DFT results

the (100) orthorhombic Hf2NTi surface [#71] (11.3-Å-thick slab) was studied in HSE06 (remark: doubtful: it includes the strain energy of another functional's geometry), where its surface formation energy equals 2.62 J m⁻².
Within PET-OMat-S (machine-learned potential), the (10-10) surface of Sr2PtIn6 [P-3m1] (22.8 Å film) is found to have a surface formation energy of 0.44 J m⁻².